Computed values

At the r2SCAN with spin–orbit coupling level, KAgMgCl<sub>4</sub> in P2<sub>1</sub>/m, no. 11 shows a valence-band spin splitting of 0.00 meV, a valence-band spin-splitting strength α<sub>v</sub> of 0.00 eV Å, a conduction band spin-splitting energy of 0.00 meV and a conduction-band spin-splitting coefficient α of 0.00 eV Å.
At the r2SCAN with spin–orbit coupling level, CsTlGeF<sub>6</sub> in P312, no. 149 shows a valence-band spin splitting of 7 meV and a conduction band spin-splitting energy of 0.00 meV.
According to r2SCAN with spin–orbit coupling, CaTiO<sub>3</sub> in Cmcm, no. 63 has a valence-band spin splitting of 0.00 meV, a valence-band spin-splitting strength α<sub>v</sub> of 0.00 eV Å, a conduction band spin-splitting energy of 0.00 meV and a conduction-band spin-splitting coefficient α of 0.00 eV Å.
According to r2SCAN with spin–orbit coupling, Au2SbS2 in C2/m has a valence-band spin splitting of 0.00 meV, a valence-band spin-splitting strength α<sub>v</sub> of 0.00 eV Å, a conduction band spin-splitting energy of 0.00 meV and a conduction-band spin-splitting coefficient α of 0.00 eV Å.
At the r2SCAN with spin–orbit coupling level, RbI<sub>2</sub> in I4/mmm, no. 139 shows a valence-band spin splitting of 0.00 meV, a valence-band spin-splitting strength α<sub>v</sub> of 0.00 eV Å, a conduction band spin-splitting energy of 0.00 meV and a conduction-band spin-splitting coefficient α of 0.00 eV Å.
According to r2SCAN with spin–orbit coupling, BaBi<sub>2</sub>F<sub>12</sub> in P1, no. 1 has a valence-band spin splitting of 13 meV, a valence-band spin-splitting strength α<sub>v</sub> of 0.06 eV Å and a conduction band spin-splitting energy of 0.00 meV.
At the r2SCAN with spin–orbit coupling level, Zn<sub>2</sub>TiON<sub>2</sub> in Cmc2<sub>1</sub>, no. 36 shows a valence-band spin splitting of 15 meV and a conduction band spin-splitting energy of 0.00 meV.
At the r2SCAN with spin–orbit coupling level, C<sub>11</sub>H<sub>10</sub>Cl<sub>2</sub>N<sub>2</sub> in Cc, no. 9 shows a valence-band spin splitting of 0.00 meV and a conduction band spin-splitting energy of 0.00 meV.
At the r2SCAN with spin–orbit coupling level, K<sub>3</sub>ScSb<sub>2</sub> in Ibam, no. 72 shows a valence-band spin splitting of 0.00 meV, a valence-band spin-splitting strength α<sub>v</sub> of 0.00 eV Å, a conduction band spin-splitting energy of 0.00 meV and a conduction-band spin-splitting coefficient α of 0.00 eV Å.
According to r2SCAN with spin–orbit coupling, Cd(NH<sub>3</sub>)<sub>2</sub>S in C2/c, no. 15 has a valence-band spin splitting of 0.00 meV, a valence-band spin-splitting strength α<sub>v</sub> of 0.00 eV Å, a conduction band spin-splitting energy of 0.00 meV and a conduction-band spin-splitting coefficient α of 0.00 eV Å.
According to r2SCAN with spin–orbit coupling, AlPS4 in I-4 has a valence-band spin splitting of 0.00 meV and a conduction band spin-splitting energy of 0.00 meV.
According to r2SCAN with spin–orbit coupling, K<sub>7</sub>O<sub>2</sub>I<sub>2</sub>Br in I4/mmm, no. 139 has a valence-band spin splitting of 0.00 meV, a valence-band spin-splitting strength α<sub>v</sub> of 0.00 eV Å, a conduction band spin-splitting energy of 0.00 meV and a conduction-band spin-splitting coefficient α of 0.00 eV Å.